We ran MS1 on a neutral Pd antisite on the Ca site (Pd_Ca) in Ca2Pd2Si (No. 43) (relative to the pure elements, supercell of 30 atoms) (remark: doubtful: it includes the strain energy of another functional's geometry) and found that its E_f is 1.14 eV.
We ran DFT (PBEsol) on a neutral Fe monovacancy (V_Fe) in GdFe2B2 (No. 139) (relative to the pure elements, supercell of 25 atoms) and found that its E_f is 2.95 eV.
When a neutral Ta monovacancy (V_Ta) in TaPt2SSe5 (No. 8) (relative to the pure elements, supercell of 36 atoms) is calculated with r2SCAN+D3(BJ), the E_f is 2.45 eV.
We ran DFT (r2SCAN) on a neutral O monovacancy (V_O) (site 3 of 8) in ordered Mg0.625Zn0.375O (No. 6) (relative to the pure elements, supercell of 32 atoms) and found that its E_f is 5.39 eV.
When a neutral Ir monovacancy (V_Ir) in TiIr2Cu (No. 123) (relative to the pure elements, supercell of 32 atoms) is calculated with r2SCAN+SOC, the E_f is 2.01 eV.
When a neutral Al antisite on the Mo site (Al_Mo) (next to 9 Al and 3 Pt) in Mo2PtAl9 (No. 146) (relative to the pure elements, supercell of 48 atoms) is calculated with r2SCAN+D3(BJ)-ATM, the E_f is -0.76 eV.
We ran hybrid DFT (HSE06) on a neutral W monovacancy (V_W) (site 4 of 4) in TaW (No. 2) (32-atom supercell, W-rich conditions) (remark: doubtful: it includes the strain energy of another functional's geometry) and found that its E_f is 5.01 eV.
We ran MACE-MPA-0 (machine-learned potential) on a neutral Ti monovacancy (V_Ti) in HfTiSb (No. 129) (relative to the pure elements, supercell of 24 atoms) and found that its E_f is 1.26 eV.
We ran PET-OMat-S+D3(BJ) (machine-learned potential) on a neutral Zr-on-Sn antisite (site 3 of 4) in ZrSn4S4Se6 (P3m1) (45-atom cell, from the pure elements) and found that its E_f is -2.32 eV.
When a neutral Pt antisite on the Ni site (Pt_Ni) (site 5 of 5) in Fe3PtNi8 (No. 10) (relative to the pure elements, supercell of 24 atoms) is calculated with MACE-MPA-0 (machine-learned potential), the E_f is 0.01 eV.
We ran hybrid DFT (HSE06) on a neutral Rh vacancy (14-fold site) in HfRh3Ge2 (P63/mmc) (36-atom cell, from the pure elements) (remark: doubtful: it includes the strain energy of another functional's geometry) and found that its E_f is 2.60 eV.
We ran hybrid DFT (HSE06) on a neutral Ru vacancy in Nb7Ru (I4/mmm) (32-atom cell, Nb-rich) (remark: doubtful: it includes the strain energy of another functional's geometry) and found that its E_f is 3.32 eV.
We ran DFT (PBEsol) on a neutral Ca antisite on the Y site (Ca_Y) in CaY2SnN (No. 123) (relative to the pure elements, supercell of 30 atoms) and found that its E_f is 0.16 eV.
We ran MACE-MPA-0 (machine-learned potential) on a neutral Sn-on-Ni antisite (site 1 of 3) in Sr2Ni4SnSb3 (P-4m2) (30-atom cell, from the pure elements) and found that its E_f is 1.23 eV.
When a neutral Pt vacancy (next to 4 Hf and 8 Pt) in ScHfPt6 (P4/mmm) (32-atom cell, from the pure elements) is calculated with hybrid DFT (HSE06) (remark: doubtful: it includes the strain energy of another functional's geometry), the E_f is 2.42 eV.
We ran hybrid DFT (HSE06) on a neutral La-on-Mg antisite (next to 4 Ca and 4 La) in Ca3Mg4La (P4/mmm) (32-atom cell, from the pure elements) (remark: doubtful: it includes the strain energy of another functional's geometry) and found that its E_f is 0.53 eV.